Computed values

- θ-Al₂O₃, H–Hf defect pair (Hᵢ–Hf_Al), charge -1, spin 1/2, on the Al site with 6 O at a mean 1.93 Å, about Cs symmetry, nucleus: Al with 4 O at 1.77 to 1.86 Å, 2.88 Å from the atom with the most spin: HSE (remark: the isotropic part lacks core polarization) isotropic hyperfine parameter a for ²⁷Al 196 MHz, axial part b of the aluminum-27 hyperfine interaction (A∥ = A_iso + 2b) 16.5 MHz
- aluminum nitride (AlN), Li–Hf defect pair (Li_Al–Hf_Al), charge +1, spin 1, about Cs symmetry, nucleus: Al with 4 N at 1.87 to 1.91 Å, 1.91 Å from the atom with the most spin, mean of 2 alike: r2SCAN on HSE06 geometries (remark: the isotropic part lacks core polarization) isotropic hyperfine parameter a for ²⁷Al -12.4 MHz, axial part b of the aluminum-27 hyperfine interaction (A∥ = A_iso + 2b) 0.64 MHz